Calculated properties

* cubic K₂ScRuO₆ [Fm3̄m, cubic], substitutional La on the Sc site, 1-in-4 replacement: HSE12s (remark: doubtful: the cells may be in different spin or electronic states, so their differences needn't come from the stated change) N(E) within ~0.4 eV of E_F 0.268 states/eV per atom
* orthorhombic HfCuGaAl [Pmmm, orthorhombic]: HISS N(E) within ~0.4 eV of E_F 0.245 states/eV per atom
* cubic MgTi₃C [Pm3̄m, cubic]: r2SCAN N(E) within ~0.4 eV of E_F 0.573 states/eV per atom
* L12 TiPd₃, substitutional Sc on the Ti site, 1-in-8 replacement: HSE06 (remark: doubtful: the k-mesh, or the interpolation on it, may be too coarse) N(E) within ~0.4 eV of E_F 0.143 states/eV per atom
* hexagonal Ti₂IrAl₃ [P6₃/mmc, hexagonal], substitutional Ag on the Ir site, 1-in-6 replacement: r2SCAN N(E) within ~0.4 eV of E_F 0.556 states/eV per atom, spin polarization around the Fermi energy 6.62 %, largest on-site spin moment 1.089 μ_B
* hexagonal LaRh₆Ge₄ [P6̄m2, hexagonal], neutral Ge vacancy defect (9-fold site), 33 atoms per supercell: HISS N(E) within ~0.4 eV of E_F 0.341 states/eV per atom
* Mg9CdAu6 [P1], middle pair: HSE06 (remark: doubtful) N(E) within ~0.4 eV of E_F 0.282 states/eV per atom
* ScZrTi2P2 [I4mm], Cl substituting for P (next to 4 Sc, 4 Ti and 1 Zr), 1 in 10: r2SCAN+SOC N(E) within ~0.4 eV of E_F 0.615 states/eV per atom
* tetragonal Cr₂AgS₄ [I4₁/amd, tetragonal]: LDA N(E) within ~0.4 eV of E_F 0.445 states/eV per atom, spin polarization around the Fermi energy 79.24 %, largest on-site spin moment 2.947 μ_B
* tetragonal UAsTe [P4/nmm, tetragonal], neutral U vacancy defect, 24 atoms per supercell: AM05 N(E) within ~0.4 eV of E_F 1.977 states/eV per atom, spin polarization around the Fermi energy 79.31 %, total spin magnetic moment of the cell 13.5 μ_B, largest on-site spin moment 1.974 μ_B
* V2CoNi2Si4 [P3m1]: AM05 N(E) within ~0.4 eV of E_F 0.703 states/eV per atom, spin polarization around the Fermi energy 12.93 %, largest on-site spin moment 0.552 μ_B
* tetragonal In₈N₃As₅ [I4̄m2, tetragonal], substitutional S on the As site (site 2 of 2), 1-in-10 replacement: PBEsol N(E) within ~0.4 eV of E_F 0.114 states/eV per atom
* hexagonal Mn₅FeGe₃ [P6₃/mcm, hexagonal], substitutional Cu on the Mn site (11-fold site), 1-in-20 replacement: r2SCAN N(E) within ~0.4 eV of E_F 0.562 states/eV per atom, spin polarization around the Fermi energy -41.46 %, total spin magnetic moment of the cell 72.21 μ_B, largest on-site spin moment 3.578 μ_B
* orthorhombic TaRuPtPd [Pmmm, orthorhombic], neutral Pd on the Pt site, 32 atoms per supercell: BEEF-vdW N(E) within ~0.4 eV of E_F 0.607 states/eV per atom
* trigonal SnSi₅ [P3m1, trigonal]: PBEsol N(E) within ~0.4 eV of E_F 0.109 states/eV per atom
* tetragonal Sr₂PtAuN [P4/mmm, tetragonal], neutral Sr vacancy defect, 30 atoms per supercell: HSE06 N(E) within ~0.4 eV of E_F 0.333 states/eV per atom